Simulation summary

hexagonal Al3 Pt2 in P6₃/mmc, hexagonal, under an applied pressure of 6 GPa by r2SCAN meta-GGA => volume 16.3 Å³ per atom
monoclinic Hf1 O6 Pt1 Sr2 in C2/m, monoclinic, under an applied pressure of 5 GPa by GGA-PBEsol => volume 12.4 Å³ per atom